Q: What does a learned potential give for Si-Al-Ti-O glass (cation ratio Si:Al:Ti = 50.5:40.5:9)?
A: The density is 2.492 g/cm³, the number density is 72.15 atoms/nm³ and the mean coordination of the cations is 4.177.

Task: estimate the r2SCAN with HSE06's shift result for Ge3Te2Se5 glass (remark: a learned potential made the glass).
Answer: refractive index at 1550 nm 2.811

Task: estimate the r2SCAN+rVV10 result for K-doped SiO2 glass (10 cation % K) (remark: a learned potential made the glass).
Answer: density 2.285 g/cm³, Young's modulus 66.0 GPa, mean coordination of the cations 4.36, mean bond length 1.846 Å and formation energy -2.95 eV/atom

Task: estimate the r2SCAN with HSE06's shift result for Ta-Bi-Nb-O glass (cation ratio Ta:Bi:Nb = 52:30:18) (remark: a learned potential made the glass).
Answer: calculated Tauc gap 4.18 eV and refractive index at 633 nm 2.165